Simulation summary

According to r2SCAN+rVV10, SnP₂S₆ (No. 146) has a lattice thermal conductivity along a at 300 K by the Boltzmann equation in r2SCAN of 7.57 W/(m K), a lattice thermal conductivity along b at 300 K by the Boltzmann equation in r2SCAN of 7.57 W/(m K), a lattice thermal conductivity along c at 300 K by the Boltzmann equation in r2SCAN of 1.51 W/(m K), a free path beyond which half of the heat is carried at 300 K by the Boltzmann equation in r2SCAN of 76.4 nm, a mean lattice thermal conductivity with one isotope of each element at 300 K by the Boltzmann equation in r2SCAN of 5.62 W/(m K) and a share of the heat-carrying phonons' scattering that is by four-phonon collisions at 300 K by the Boltzmann equation in r2SCAN of 6.6 %. According to HSE, Pt₂HfO₆ (No. 65) has a calculated least direct gap of 1.91 eV. According to r2SCAN+rVV10, CdGa2SnP4 (I-42m) has a net magnetic moment of 0.00 μB per atom. At the r2SCAN+rVV10 level, Au₃AsS₃ (No. 164) shows a shear modulus of 3 GPa and a Young's modulus of 10 GPa. According to Boltzmann equation in r2SCAN+U+rVV10, VF₄ (No. 14) (remark: without scattering by spins) has a lattice thermal conductivity in its worst direction at 300 K by the Boltzmann equation in r2SCAN+U of 1.11 W/(m K), a ratio of the lattice thermal conductivity in r2SCAN+U with dispersion forces at 300 K in the best direction to that in the worst of 3.6 and a mean lattice thermal conductivity at 300 K by the Boltzmann equation in r2SCAN+U of 2.62 W/(m K). At the r²SCAN level, Mg2Ti3N5 (R-3m) shows a lowest plasma frequency of any direction of 0.48 eV, a highest plasma frequency of any direction of 3.55 eV, a plasma frequency along a of 3.55 eV, a plasma frequency along b of 3.55 eV, a plasma frequency along c of 0.48 eV and a root-mean-square Fermi velocity of 4.57 10⁵ m/s. According to strained cells' stresses (r2SCAN+rVV10), GaGe₂SbTe₆ (No. 163) has a longitudinal modulus, as AMSET was given it of 48 GPa. According to r2SCAN+rVV10, a (110) slab of AuSbTe (No. 15) has an ionization potential of 4.88 eV. At the r²SCAN level, ScSbO₄ (No. 65) (temperature: 300) shows a lattice thermal conductivity in its best direction at 300 K by the Boltzmann equation in r2SCAN of 51.16 W/(m K), a mean lattice thermal conductivity with one isotope of each element at 300 K by the Boltzmann equation in r2SCAN of 33.69 W/(m K), a share of the heat-carrying phonons' scattering that is by four-phonon collisions at 300 K by the Boltzmann equation in r2SCAN of 3.0 %, a free path beyond which half of the heat is carried at 300 K by the Boltzmann equation in r2SCAN of 58.9 nm, a lattice thermal conductivity along a at 300 K by the Boltzmann equation in r2SCAN of 29.66 W/(m K) and a lattice thermal conductivity along b at 300 K by the Boltzmann equation in r2SCAN of 19.68 W/(m K). At the r²SCAN level, Mg₂Cu₃Al₈Ge₂ (No. 139) shows a net magnetic moment of 0.00 μB per atom. According to r2SCAN+rVV10, (NO₂)B₂F₇ (No. 15) has a volume of 12.6 Å³ per atom. At the r²SCAN level, the (213) surface of AgCu2PSe4 (I-42m) (remark: may be polar) shows a surface energy of 0.37 J/m².